First-principles data

Compound & Space group & Method & Remark & Mean electron mass [electron masses] & measured \\
\hline
La2TiO5 & Pnma & DFT (r2SCAN) & - & 2.18 & - \\
tin(IV) oxide (SnO2) & P42/nmc & DFT-PBE & - & 0.15 & SnO2 (P42/mnm): electron mass 0.3 m_e (density-of-states) \\
cubic perovskite AlBiO3 & Pm-3m & PBEsol+D3 & - & 0.19 & - \\
ZrFe2PbO6 & R3 & PW91 & doubtful & 7.73 & - \\